According to ωB97X-D3(BJ), an intermediate of the gas-phase ligand exchange Ni(Me-amd)2 + SiH2Cl2 → Ni(Me-amd)Cl + SiH2ClN(C(CH3)(NCH3))(CH3) (singlet, with both the old and the new bonds; Me-amd: N,N'-dimethylacetamidinate) (remark: spin-contaminated) has a Ni–N distance (bond broken in the reaction) of 1.94 Å, a Ni–N Mayer BO (bond cleaved in the reaction) of 0.57, a Si–Cl distance (bond broken in the reaction) of 2.32 Å, a Si–Cl Mayer BO (bond cleaved in the reaction) of 0.75, a nickel–chlorine distance for the bond that the reaction forms of 2.62 Å and a bond order (Mayer) of the Ni–Cl bond formed on going from reactants to products of 0.19.